First-principles data

Q: What does HISS give for a C dangling bond (backed by three C, a C on a Si site of the top layer) with As in place of the C near the interface of SiO2 on the polar faces of 4H-SiC (model 4) (at a depth of 1.1 Å in 4H-SiC, measured from interface 1 between its Si face (0001) and SiO2) (remark: one site in one model; not checked against measurements)?
A: The passivation reaction energy (negative if exothermic) exchanging atoms with grey As and graphite (Fermi level at mid-gap of 4H-SiC) is -2.69 eV.

Q: What does r²SCAN + T-matrix and Boltzmann transport give for an interstitial Mg atom in c-BN (neutral, defect concentration 1 × 10²⁰ cm⁻³) (remark: this method missed its lab check)?
A: The κL (300 K, massless defect, IFC perturbation only) is 260 W/m·K.

Q: What does RPBE + harmonic transition-state theory on rescaled r²SCAN geometries and vibrations give for I diffusing interstitially in TiAl3 [I4/mmm, No. 139] (I on the Al site with that Al atom displaced, fastest direction (nearly isotropic), 1 bar each of HI and H2, dilute limit, no compound formation) (remark: not checked against measurements; the lowest interstitial has a host atom off its site, which may take a high barrier to reach; a lower, broken-up form of the interstitial isn't counted; the small cell strains the saddle, raising its energy; one saddle of the network is mostly a move of host atoms, with an assumed prefactor; a lower path may have been missed; reaching this path from the most stable site may cost more)?
A: The log₁₀ of the permeability Φ (atoms m⁻¹ s⁻¹) at 100 °C is -82.8, the log₁₀ of the permeability Φ (atoms m⁻¹ s⁻¹) at 400 °C is -38.5 and the log₁₀ of the permeability Φ (atoms m⁻¹ s⁻¹) at 800 °C is -17.8.

Q: What does DFT-r2SCAN give for an In atom (neighbours O at 2.07, 2.10, 2.34 and 2.52 Å; H at 1.80 Å; nearest metal In at 3.25 Å; 1.8 Å from the defect) at an O vacancy holding two H (charge 0; as two H on metals; the missing O was bonded to 2 In and 1 Zn; nearest metals Zn at 2.0 Å, In at 2.2 Å, In at 2.5 Å, Zn at 2.7 Å and In at 3.5 Å) in amorphous In-Zn-O with In:Zn = 5:1 (remark: such values missed their lab check, which had only other elements; a learned potential made the glass; includes a lasting rearrangement of the glass)?
A: The C_Q(¹¹⁵In) is 366 MHz and the η (EFG) is 0.42.

Q: What does PBE0-D3(BJ) on r²SCAN+rVV10 geometries give for the reaction Si-C + H2S → Si-SH + H-C of one molecule with one Si-C bond in SiOCN (amorphous, 11 at% H, model formula Si40O40N18C10H14) (single representative site, bond length 1.88 Å, nearest neighbors 2 O, 1 N and 1 C for the attacked Si and 2 H and 2 Si for the leaving C, whose other bonds lie at 106°, 106° and 129° to the breaking bond) (remark: the same calculation in r2SCAN+rVV10 missed its lab check on reaction energies; the glass is a bond-switching model)?
A: The energy of the product minus that of the free molecule plus the empty glass is 1.05 eV.

Q: What does DD-PBE0 on HSE06 geometries give for the complex formed by an Al atom occupying a Hf lattice site and a Ta atom occupying a Hf lattice site in HfO2 [Pca2_1, No. 29] (charge -1, spin 1/2, about C1 symmetry, nucleus: Ta with 7 O at 1.97 to 2.33 Å, part of the defect and with the most spin) (remark: the electron may be partly the host's own)?
A: The Voronoi atomic spin population ρ is 0.705 electrons.

Task: estimate the rev-vdW-DF2 result for WOCl4 adsorbed on the silicon-terminated (112) face of tetragonal WSi2 already covered with 6.4 chlorine atoms per square nanometer (supercell area of 1.24 nm²) (remark: this method missed its lab check on clean surfaces; the surface itself rearranges; the layer has a lower arrangement that the search missed; may include a further rebuilding of the surface).
Answer: adsorption energy ΔE_ads (exothermic negative) -0.50 eV

Task: estimate the DFT-r2SCAN result for a Pt atom occupying an Al lattice site in sapphire (Al2O3) (total magnetization (μB): 1 for q = +2, 0 for q = +1) (remark: one charge would lose its carrier to a band; from an extrapolated curve; such values missed their lab check).
Answer: E(q = +2, Req of q = +1) − E(q = +2, Req of q = +2) 0.66 eV and S (q = +2, from the q = +1 geometry) 8.2

Q: What does DFT-PBEsol give for the band of the Zr-Cl stretch of Cl bonded to Zr (one mode per cell) at the reacting site after the step Hf-O-H* + ZrCl4 → Hf-O-ZrCl3* + HCl (earlier: HfCl4 binds at O-H and loses Cl as HCl, then H2O replaces the grafted group's Cl with OH, releasing HCl (three times)) on hydroxylated (101) face of α-cristobalite SiO2 with 4.9 OH nm⁻² present as single silanols (1.6 nm² surface cell) (remark: not checked against measurements; the product may have lower forms; less sure, as it couples to atoms that were held; rough, from few k-points)?
A: The infrared band strength per cell, summed over the two in-plane axes is 74 km/mol.

Task: estimate the rev-vdW-DF2//r²SCAN+rVV10 result for the removal of one surface atom as RuCl4(g) on Cl-covered RuAl(110) at a coverage of 12.0 Cl atoms/nm², starting from the clean surface (1.00 nm² supercell) (remark: not checked against measurements; a rebuilt layer, which a real surface needn't reach; an upper bound; r2SCAN+rVV10's magnetism here may be an artefact).
Answer: removal energy at the easiest site found, with any ligands taken from the surface 7.12 eV

Q: What does PBEsol (partly with r²SCAN force constants) + T-matrix give for a Mn atom occupying an Al lattice site in AlN (net charge: -1, number of unpaired electrons: 5) (remark: not checked against measurements; the defect's scattering is probably a little low; a charged defect's resonance can depend on the cell's size; leaves out scattering by the defect's spin or reorientation)?
A: The f_res,min from the phonon scattering phase shifts, sharp or broad resonance is 4.9 THz.

Task: estimate the r²SCAN ΔSCF result for an O atom (of a hydroxyl; neighbours In at 2.15 Å (which has 3 O), In at 2.20 Å (6 O); H at 1.028 Å; 1.03 Å from the defect) at interstitial H (charge -1; as a hydroxyl; nearest metals In at 2.6 Å, In at 2.6 Å, In at 2.9 Å, In at 3.2 Å and In at 3.5 Å) in amorphous In-Ga-O with In:Ga = 3:1 (remark: a learned potential made the glass; metals trap two of the electrons, and in HSE06 such forms are almost never as stable as charge +1; without the cell's charged background, about 0.2 eV higher per unit of positive charge).
Answer: O 1s XPS binding energy shift vs. the mean over O atoms in the defect-free film 0.57 eV